With HSE, we obtain for Ga3N2As (R3, rhombohedral) (3 GPa) a calculated E_gap of 0.59 eV.